DFT results

r²SCAN+D3(BJ) run on BiSbSeTe2 (space group Cm), sheet, 2 layers finished: mean electron effective mass = 0.10 electron masses
mBJ run on Hg₂SO₄ (dimercury sulfate) (space group P2/c, #13) finished: mean electron effective mass = 0.46 electron masses
r2SCAN run on AgZnCdAlS₄ (space group I-4, #82) finished: mean electron effective mass = 0.21 electron masses
r²SCAN+D3(BJ) run on TaSe₂H (space group R3m, #160) finished: mean electron effective mass = 0.57 electron masses
HSE06 run on BeZnGe₂As₄ (space group I-42m, #121) finished: mean electron effective mass = 0.13 electron masses
PBEsol run on Tl₅Cl₃Br₂ (space group C2/m, #12) finished: mean electron effective mass = 0.30 electron masses
r²SCAN+D3(BJ) run on HfTeSe₄ (space group C2/m, #12), 2D sheet, 2 layers (remark: doubtful) finished: mean electron effective mass = 0.16 electron masses
r2SCAN run on Na₂Li₂NpO₅ (space group Cm, #8) (remark: doubtful) finished: mean electron effective mass = 3.99 electron masses
vdW-DF2 run on PtTeCl₂ (space group P-1, #2) finished: mean electron effective mass = 0.60 electron masses
r²SCAN+D3(BJ) run on Mo₂SSeTe₂ (space group Cm, #8), 2D sheet, 2 layers finished: mean electron effective mass = 0.61 electron masses
HSE06 run on MgCdTe2 (space group Fdd2) finished: mean electron effective mass = 0.15 electron masses
GAM run on Cs4CrTe4 (space group I-42m) (remark: doubtful) finished: mean electron effective mass = 1.19 electron masses
PBEsol run on Na₂Li₂SrP₂ (space group R-3m, #166) finished: mean electron effective mass = 0.39 electron masses
r²SCAN+D3(BJ)-ATM run on Li₂TeCl₆ (space group P-31m, #162), 2D sheet, 1 layer finished: mean electron effective mass = 1.13 electron masses
r2SCAN run on Rb2InBiBr4Cl2 (space group P1) finished: mean electron effective mass = 0.35 electron masses
PBEsol run on Rb₃TaSe₂Po₂ (space group Fmm2, #42) finished: mean electron effective mass = 0.90 electron masses